formula & symmetry & system & functional & remark & substitution energy [eV] \\
\hline
CoAl3 & Pm-3m & Pb substituting for Al, 1 in 24 & DFT (PBE) & doubtful: it includes the strain energy of another functional's geometry & 2.94 \\
scheelite-type CaWO4 & - & Nb on the W site (Nb_W), 1 in 4 & RPBE & doubtful: it includes the strain energy of another functional's geometry & 0.95 \\
tetragonal SnSi5 & I-4m2 & Bi on the Sn site (Bi_Sn), 1 in 5 & DFT (PBEsol) & - & 0.98 \\
cinnabar HgTe & - & I on the Te site (I_Te), 1 in 12 & DFT (PBEsol) & doubtful: it includes the strain energy of another functional's geometry & -0.64 \\